{"formula": "substitutional Ni on the Si site at the Si-terminated CoSi2(111)/β-Si3N4(0001) coincidence interface", "case": "ground-state solute site, one solute per 0.49 nm² of interface, lattice-matched at 4:1 surface cells with a 0° twist, Si3N4 strained by -1.2% and -1.2%", "xc": "r2SCAN", "remark": "an idealized interface, with no sites tried inside the Si3N4", "solute-to-nearest-Si distance for the Ni solute [Å]": 2.28, "solute-to-nearest-Co distance for the Ni solute [Å]": 2.33, "Bader charge of the Ni solute [e]": -0.12, "Hirshfeld spin moment of the Ni solute [μ_B]": 0.00, "site volume of the Ni solute from Voronoi tessellation [Å3]": 13.2}
{"formula": "Ru2Al3", "sg": "No. 139", "case": "titanium diffusion by exchange with a vacancy, replacing ruthenium, with a ruthenium-site vacancy as its partner", "xc": "RPBE on r²SCAN geometries", "remark": "not checked against measurements; a structure wasn't relaxed in its final electronic state; an upper bound; activation energies built on it missed their lab check", "migration barrier within the (001) plane [eV]": 2.86, "upper-bound activation energy for migration in three dimensions [eV]": 7.55, "E_saddle,max (solute hops) − E_min (solute–vacancy pair) [eV]": 1.69}